Simulation summary

Within r²SCAN, a neutral In-on-Ti antisite (next to 2 In and 10 Ti) in Ti5In in P-62m (36-atom cell) is found to have a density of states within about 0.4 eV of the Fermi level of 1.010 states/eV per atom.

Within GGA-PBEsol, the (001) face of orthorhombic perovskite calcium zirconate (8.3 Å film) is found to have a surface energy of 1.26 J/m2.

A $\mathrm{Ga_{Ge}}$ center in spinel GeCu$_{2}$O$_{4}$ in I4$_{1}$/amd (1 in 4) was studied in LDA+U (remark: doubtful), where its net spin moment of the cell equals 0.004 μB and its largest spin moment on one atom equals 0.585 μB.

Within GGA-PBEsol, Ba$_{2}$CaIn$_{2}$Sb$_{4}$ in C2/m is found to have a density of states within about 0.2 eV of the Fermi level of 0.210 states/eV per atom.

The (11-20) surface of CaTlSbCl6 in P312 (7.0 Å film) was studied in HSEsol, where its electron affinity equals 3.23 eV.

An atomically thin sheet of In$_{2}$SeS in P6$_{3}$mc (1 layer) was studied in DFT-LDA (remark: doubtful), where its electron affinity equals 4.90 eV.

Within r²SCAN, a $\mathrm{Ge_{Ru}}$[0] center in LaRu$_{2}$GeP in I4mm (25-atom cell, from the pure elements) is found to have a defect formation energy of 2.99 eV.

Within OFR2, vanadium replacing Si in tantalum disilicide in P3$_{2}$12 (1 in 18) is found to have a density of states within about 0.4 eV of the Fermi level of 0.344 states/eV per atom.

Within GGA-PBEsol, the (010) face of tellurium dioxide in Fdd2 (13.2 Å film) is found to have an electron affinity of 2.93 eV.

A neutral Ca-on-Ba antisite in Ba2Sr2Ca3 in R-3m (28-atom cell) was studied in r²SCAN, where its density of states within about 0.4 eV of the Fermi level equals 1.406 states/eV per atom.

V$_{3}$Mo in Immm was studied in r²SCAN, where its lattice constant a equals 3.028 Å, its lattice constant b equals 4.283 Å, its lattice constant c equals 8.523 Å, its density equals 7.476 g/cm³, its mean distance to the nearest neighbour equals 2.588 Å and its shortest distance between two atoms equals 2.577 Å.

NbGeAs in P4/nmm was studied in r²SCAN, where its density of states within about 0.4 eV of the Fermi level equals 0.258 states/eV per atom.